First-principles data

Q: What does r2SCAN+rVV10 + harmonic transition-state theory on rescaled r2SCAN geometries and vibrations give for I migration by the interstitial mechanism in Al3Sc (Pm-3m) (at rest I takes a site of Al and pushes that atom out, under 1 bar each of HI and H2, as if the solution stayed dilute and no compound formed) (remark: not checked against measurements; the small cell strains the interstitial, raising its energy; the small cell strains the saddle, raising its energy)?
A: The base-10 logarithm of the permeability in atoms per meter per second at 100 °C is -75.1, the base-10 logarithm of the permeability in atoms per meter per second at 400 °C is -34.0 and the base-10 logarithm of the permeability in atoms per meter per second at 800 °C is -14.9.

Q: What does PBEsol + harmonic transition-state theory on rescaled r2SCAN geometries and vibrations give for Fᵢ diffusion in orthorhombic titanium disilicide (Fddd) (with a the shortest axis and c the longest, in the fastest direction, along [100], under 1 bar each of HF and H2, as if the solution stayed dilute and no compound formed) (remark: not checked against measurements)?
A: The base-10 logarithm of the permeability in atoms per meter per second at 100 °C is -24.8, the base-10 logarithm of the permeability in atoms per meter per second at 400 °C is -5.9 and the base-10 logarithm of the permeability in atoms per meter per second at 800 °C is 3.1.

Q: What does PBEsol + harmonic transition-state theory on rescaled r2SCAN geometries and vibrations give for Nᵢ diffusion in cubic tungsten (Im-3m) (under 1 bar each of NH3 and H2, as if the solution stayed dilute and no compound formed) (remark: the same calculation in r2SCAN missed its lab check on diffusivities)?
A: The base-10 logarithm of the permeability in atoms per meter per second at 100 °C is -14.7, the base-10 logarithm of the permeability in atoms per meter per second at 400 °C is 2.4 and the base-10 logarithm of the permeability in atoms per meter per second at 800 °C is 10.5.

Task: estimate the PBEsol + harmonic transition-state theory on rescaled r2SCAN geometries and vibrations result for Cᵢ diffusion in orthorhombic titanium monosilicide (Pnma) (in the fastest direction, along [010], under 1 bar each of CH4 and H2, as if the solution stayed dilute and no compound formed) (remark: not checked against measurements; reaching this path from the most stable site may cost more).
Answer: base-10 logarithm of the permeability in atoms per meter per second at 100 °C -27.1, base-10 logarithm of the permeability in atoms per meter per second at 400 °C -2.8 and base-10 logarithm of the permeability in atoms per meter per second at 800 °C 8.7